Rh2FeHf3 (P4/mmm) was studied in MACE-MPA-0 (machine-learned potential), where its formation enthalpy equals -0.71 eV/atom. Co5MoWTi (Amm2) was studied in PET-OMat-S (machine-learned potential), where its formation enthalpy equals -0.07 eV/atom. KBa2O6Br (R-3) was studied in hybrid DFT (HSE06), where its formation enthalpy equals -1.37 eV/atom. In3AlN3As (P3m1) was studied in hybrid DFT (HSE06) (remark: doubtful: it includes the strain energy of another functional's geometry), where its formation enthalpy equals -0.12 eV/atom.